bare (10-10)-oriented AlN surface, ordered monolayer of the thiol C11H22S (R-SH → RS* + H*, R = undec-10-enyl, H* on a surface anion), 3.24 molecules/nm², 1 per cell by rev-vdW-DF2 (remark: this kind of calculation missed its lab check; such tilts were far too large) => chain tilt θ_t away from the perpendicular to the surface 53 deg
bare rutile TiO2(110), ordered monolayer of the carboxylic acid C9H18O2 (R-COOH → RCOO* + H*, R = octyl, H* on a surface anion), 3.49 molecules per nm², 2 per cell by optB88-vdW on rev-vdW-DF2 geometries (remark: not checked against measurements; sensitive to the slab's thickness) => per-molecule reaction energy ΔE_r (from the uncoated surface and gaseous reactant, ΔE_r < 0 favorable) -2.56 eV
NH3* + Cl* → NH2* + HCl* step on the (110) surface of RuAl with mixed Al/Ru termination by optB88-vdW//rev-vdW-DF2 (remark: not checked against measurements) => reaction energy at infinite separation of the adsorbed species 1.44 eV
aqueous cleavage of the Si-O bond of Si-OH at a corner of the cage Si4O6, whose other corners bear H (a cluster model of SiO2) by OH⁻, 3 added explicit waters, c(etchant) = 1 mol/L, along the associative path by ωB97M-V/SMD//B3LYP-D4 (remark: this method missed its lab check) => gas-phase electronic contribution to the activation free energy at 25 °C 54.3 kJ mol⁻¹, continuum solvation contribution to the Gibbs energy of activation at 25 °C 12.3 kJ mol⁻¹, zero-point energy contribution to the Gibbs free energy of activation at 25 °C -6.4 kJ mol⁻¹, thermal enthalpy contribution to the Gibbs free energy of activation at 25 °C -3.8 kJ mol⁻¹, entropic contribution (−TΔS‡) to the Gibbs free energy of activation at 25 °C 7.7 kJ mol⁻¹